Computed values

With HISS, we obtain for the nitrogen dangling bond (backed by two gallium atoms and one aluminum atom) with added fluorine near the interface of Al₀.₂₅Ga₀.₇₅N(0001) with Al₂O₃ (1.3 Å into the Al₀.₂₅Ga₀.₇₅N from its (0001̄) nitrogen-face interface with Al₂O₃ (interface 2)) (remark: one site in one model; shallow levels aren't counted; a lower structure may be missing; the passivant doesn't stay bonded at the defect; the defect moves or rebonds away from this site) a stable charge state at the VBM of Al₀.₂₅Ga₀.₇₅N of 0.00 e and a stable charge state at the CBM of Al₀.₂₅Ga₀.₇₅N of -2 e.

With HSE06, we obtain for Ga substituting for Si near the Si₃N₄/Al₀.₂₅Ga₀.₇₅N interfaces on both polar faces (2.8 Å into the amorphous Si3N4 from interface 2, the N face, (000-1), of Al0.25Ga0.75N against Si3N4, at a site bonded to 4 N) (remark: one site in one model; shallow levels aren't counted) a stable charge state at the VBM of Al₀.₂₅Ga₀.₇₅N of 1 e and a stable charge state at the CBM of Al₀.₂₅Ga₀.₇₅N of -1 e.